First-principles data

| compound | space group | system | method | remark | result |
|---|---|---|---|---|---|
| isolated Sr atom on unsupported graphene with a divacancy whose rim has 4 C sites occupied by O | - | - | RPBE on r²SCAN+rVV10 geometries | the same calculation in r2SCAN+rVV10 missed its lab check | binding strength at the deepest site, measured from the isolated atom (positive if bound) 1.58 eV; energy at the most stable site relative to an adatom on the pristine sheet -1.21 eV |
| Al single atom on suspended monolayer h-BN with a single V_N defect | - | - | RPBE on r²SCAN+rVV10 geometries | the same calculation in r2SCAN+rVV10 missed its lab check | binding strength at the deepest site, measured from the isolated atom (positive if bound) 1.92 eV; ΔETS for atom permeation, referenced to the gas-phase atom 0.76 eV; energy at the most stable site relative to an adatom on the pristine sheet -1.96 eV; relative energy of the pass-through transition state (zero: adatom on pristine sheet) 0.72 eV |
| isolated Rh atom on suspended pristine bilayer SiO2 (hexagonal) | - | - | r²SCAN+rVV10 | this method missed its lab check | binding strength at the deepest site, measured from the isolated atom (positive if bound) 0.81 eV; ΔETS for atom permeation, referenced to the gas-phase atom -0.51 eV; energy at the most stable site relative to bulk Rh 4.97 eV; formation energy of the pass-through transition state, referenced to bulk Rh 5.28 eV |
| single Au atom on a freestanding h-BN monolayer with a tetravacancy made by removing one boron atom and its three nearest neighbours | - | - | r²SCAN+rVV10 | this method missed its lab check | binding strength at the deepest site, measured from the isolated atom (positive if bound) 2.22 eV; ΔETS for atom permeation, referenced to the gas-phase atom -2.10 eV; energy at the most stable site relative to bulk Au 1.60 eV; formation energy of the pass-through transition state, referenced to bulk Au 1.72 eV; energy at the most stable site relative to an adatom on the pristine sheet -1.68 eV; relative energy of the pass-through transition state (zero: adatom on pristine sheet) -1.56 eV |
| aluminum (Al) | Fm-3m | substitutional-interstitial W-O pair (W on the Al site), separated by 4.31 Å, 1 host atom adjacent to both, 4 Al around O, 108-site supercell | PBEsol on rescaled r²SCAN geometries | not checked against measurements; takes r2SCAN's k-mesh correction, which is too large for this functional; may not be converged with the k-mesh | E_bind (> 0 attractive, < 0 repulsive) 0.083 eV |
| free-standing h-BN monolayer with one B vacancy, the 3 atoms bordering it swapped for O, plus one Cd adatom | - | - | RPBE on r²SCAN+rVV10 geometries | the same calculation in r2SCAN+rVV10 missed its lab check | binding strength at the deepest site, measured from the isolated atom (positive if bound) -0.19 eV; ΔETS for atom permeation, referenced to the gas-phase atom 5.05 eV; energy at the most stable site relative to an adatom on the pristine sheet 0.07 eV; relative energy of the pass-through transition state (zero: adatom on pristine sheet) 4.93 eV |
| Cu adatom on freestanding h-BN monolayer with a B vacancy, biaxially stretched by 4% | - | - | rev-vdW-DF2 on r²SCAN+rVV10 geometries | the same calculation in r2SCAN+rVV10 missed its lab check | binding strength at the deepest site, measured from the isolated atom (positive if bound) 6.45 eV; ΔETS for atom permeation, referenced to the gas-phase atom -6.13 eV; energy at the most stable site relative to an adatom on the pristine sheet -6.03 eV; relative energy of the pass-through transition state (zero: adatom on pristine sheet) -5.71 eV |
| ruthenium (Ru) | P63/mmc | substitutional-interstitial Al-H pair (Al on the Ru site), 96 atoms in the defect-free supercell | r2SCAN meta-GGA | not checked against measurements | binding energy of the lowest-energy configuration found (positive = attractive) 0.063 eV |
| isolated Ru atom on suspended single-layer h-BN containing a hexavacancy (one hexagonal ring removed) | - | - | RPBE on r²SCAN+rVV10 geometries | the same calculation in r2SCAN+rVV10 missed its lab check | binding strength at the deepest site, measured from the isolated atom (positive if bound) 5.79 eV; energy at the most stable site relative to an adatom on the pristine sheet -5.45 eV |
| Mo (single atom) / free-standing 1L h-BN with divacancy | - | - | HSE06+rVV10 on r²SCAN+rVV10 geometries | the same calculation in r2SCAN+rVV10 missed its lab check | binding strength at the deepest site, measured from the isolated atom (positive if bound) 7.77 eV; ΔETS for atom permeation, referenced to the gas-phase atom -6.56 eV; energy at the most stable site relative to an adatom on the pristine sheet -7.54 eV; relative energy of the pass-through transition state (zero: adatom on pristine sheet) -6.33 eV |
| one Mo adatom on free-standing graphene with a H-saturated four-atom hole (one C and its three neighbours removed), one H per each of 6 edge atoms | - | - | RPBE on r²SCAN+rVV10 geometries | the same calculation in r2SCAN+rVV10 missed its lab check; a lower state that displaces an atom of the sheet isn't counted | binding strength at the deepest site, measured from the isolated atom (positive if bound) 1.17 eV; energy at the most stable site relative to an adatom on the pristine sheet -1.35 eV |
| single Li adatom on a free-standing pristine 1T-TiS2 monolayer | - | - | RPBE on r²SCAN+rVV10 geometries | the same calculation in r2SCAN+rVV10 missed its lab check | binding strength at the deepest site, measured from the isolated atom (positive if bound) 3.17 eV; ΔETS for atom permeation, referenced to the gas-phase atom -0.30 eV |